underdense amorphous InGaZnO4 of density 5.53 g/cm³, H atom (neighbours Zn at 1.64 Å (which has 4 O), Ga at 1.96 Å (4 O); nearest O at 2.56 and 2.69 Å) at interstitial H (charge -1; as H on metal; nearest metals Zn at 1.6 Å, Ga at 2.0 Å, Zn at 3.0 Å, Zn at 3.1 Å and In at 3.2 Å)
functional: HSE06 on r²SCAN geometries
remark: such values missed their lab check, which had only other elements; a learned potential made the glass; usually not the lowest form at this charge
quadrupole coupling C_Q of ²H: 0.072 MHz
field-gradient asymmetry η: 0.06